First-principles data

r2SCAN+rVV10 run on Fm-3m Al(111)/Cmcm CrB(111) stack finished: work of separation W_sep = 3.04 J/m2, shortest interatomic distance across the interface = 2.08 angstrom, junction contact potential = -1.02 eV
HSE06 with r2SCAN's spin-orbit shift run on bilayer with ZrNCl on top of TiNBr finished: calculated band gap E_g of the bottom layer = 1.60 eV, calculated band gap E_g of the top layer = 2.88 eV
a dielectric-dependent hybrid + SOC run on β-AlGa0.75In0.25O3–β-Ga2O3 heterointerface, pseudomorphic on β-Ga2O3(−201) (remark: this method failed a lab check: barrier for holes) finished: barrier height for holes going from the first layer to the second layer = -0.0388 eV
r2SCAN+rVV10 run on P6222 NbSi2(0001)/Fm-3m TaN(100) stack finished: work of separation W_sep = 2.76 J/m2, shortest interatomic distance across the interface = 2.27 angstrom, junction contact potential = 1.03 eV
r2SCAN run on Yb–Ga2AsSb(110) interface finished: specific interface energy γ_i = -2.01 J/m2
r2SCAN+rVV10 with HSE06 band edges run on film of Fm-3m HfN(100) on Fm-3m RbI(100) (remark: this method failed a lab check: a barrier's change between two metals on one substrate) finished: Schottky barrier Φ_n = 0.232 eV, Schottky barrier Φ_p = 4.37 eV
r2SCAN+rVV10 run on I-42m Cu2ZnSiTe4(110)/Pnma CaZrO3(001) stack finished: work of separation W_sep = 0.705 J/m2, shortest interatomic distance across the interface = 1.93 angstrom, interface dipole Δ = 0.989 eV
r2SCAN+rVV10 run on tetragonal Ba6SbP3 [I-42d] finished: D_calc = 4.66 g cm⁻³, energy relative to the most stable decomposition products = 30 meV/atom, crystal binding energy relative to isolated atoms = 3.92 eV/atom
r2SCAN+rVV10 with HSE06 band edges run on Pnma Ca2GeO4(010) on P63/mmc MgMoN2(0001) finished: barrier height for holes going from the film to the substrate = -5.67 eV, barrier height for electrons going from the substrate to the film = -1.49 eV
r2SCAN+rVV10 run on Cmcm YGe3(010) on F-43m BeSe(110) finished: shortest interatomic distance across the interface = 2.77 angstrom, interface dipole Δ = -1.11 eV
r2SCAN+rVV10 with HSE06 band edges run on P63/mmc MnTe(0001) on Cmce P(010) finished: barrier height for holes going from the film to the substrate = -0.676 eV, barrier height for electrons going from the substrate to the film = -0.00405 eV
r2SCAN+rVV10 run on P21/c Ba2TiO4(10-1)/Fd-3m Si(110) stack finished: work of separation W_sep = 1.68 J/m2, shortest interatomic distance across the interface = 1.70 angstrom, interface dipole Δ = -2.99 eV
r2SCAN+rVV10 run on Pnma MoO3(100)/P4/nmm LaOF(101) stack finished: work of separation W_sep = 0.356 J/m2, shortest interatomic distance across the interface = 2.73 angstrom, interface dipole Δ = 0.238 eV
r2SCAN run on orthorhombic SrZn2O3 [Immm] finished: compression modulus = 134 GPa
r2SCAN+rVV10 run on Imm2 Cu2SnTe3(010)/P-43m Cu3VS4(110) stack (remark: this method failed a lab check: work of separation) finished: work of separation W_sep = 0.685 J/m2
r2SCAN+rVV10 run on Pmn21 AgCu2PS4(010) on I-42d CuGaS2(101) finished: work of separation W_sep = 0.512 J/m2, shortest interatomic distance across the interface = 2.23 angstrom, interface dipole Δ = -0.217 eV